Computed values

PBEsol ΔSCF on r2SCAN+rVV10 geometries gives an O atom (in C3H11HfO3Si; bonded to Si and Hf) of the adsorbed product of the step Hf-O-H* + SiMe3(NMe2) → Hf-O-SiMe3* + HNMe2 (earlier: HfCl4 binds at O-H and loses Cl as HCl, then H2O replaces the grafted group's Cl with OH, releasing HCl (three times)) on low-cristobalite SiO₂ (101) facet terminated by single silanols at 4.9/nm² (surface coverage 0.61 nm⁻²) (remark: its lab check passed, but had no case like this; the product may have lower forms) a core-level O 1s binding energy (from the vacuum level of the adsorbate-free surface, calibrated to one measured line) of 536.63 eV and a core-level O 1s binding-energy shift (relative to the substrate's own line) of -1.31 eV.